DFT results

r²SCAN on HSE06 geometries predicts that a platinum dopant on a gallium site in α-gallium nitride (charge +1, spin 1, about Cs symmetry, nucleus: Ga with 4 N at 1.93 to 1.99 Å, 3.24 Å from the atom with the most spin, mean of 2 alike) (remark: the ground state is unsure; the isotropic part lacks core polarization; in a test radical the isotropic part was over 25% off the all-electron value) has an isotropic ⁶⁹Ga hyperfine coupling a of 14.9 MHz and an axial ⁶⁹Ga hyperfine coupling b (A∥ = a + 2b) of 2.14 MHz.